Computed values

iron diselenide (Pa-3)
functional: DFT-r2SCAN
magnetic moment: 0.0 μB/atom

In2 N4 W1 (Fd-3m)
functional: DFT-r2SCAN
crystallographic density Dx: 8.68 g/cm³
signed distance to the hull of all other phases (positive above): 93 meV atom⁻¹
cohesive energy of the solid: 4.73 eV per atom